DFT results

When Mo3PtGeSi3 in No. 99 (fixed Ru3PtGeSi3 cell) is calculated with r2SCAN, the electronic density of states near the Fermi level (within about 0.2 eV) is 0.668 states/eV per atom. We ran rev-vdW-DF2 on 2H-SnS2 in No. 164 (+2.4% axial strain in the [11-20] direction) and found that its calculated Eg (direct) is 1.312 eV. Experimentally, unstrained SnS2 (CdI2 type, P-3m1) has a smallest direct gap of 2.88 eV (single crystal, forbidden direct transitions, optical absorption).